DFT results

Formula	Space group	Method	Mean atomic volume [Å³ per atom]
Al4NP3	Cm	GFN1-xTB (tight binding)	19
Ti2CuAl3	Cmmm	PBEsol	15